CoPtIrO6 (No. 163)
functional: r²SCAN+U
ρ × λ (worst axis): 213 ×10⁻¹⁶ Ω m²
spin polarization of the current: 98 %

Na2Pb3US6 (No. 12)
functional: r²SCAN+rVV10
E above hull: 12 meV/atom
cohesive energy (E_coh): 4.17 eV atom⁻¹
crystallographic density D_x: 6.17 g/cc
ΔE_f with SOC: -1.107 eV atom⁻¹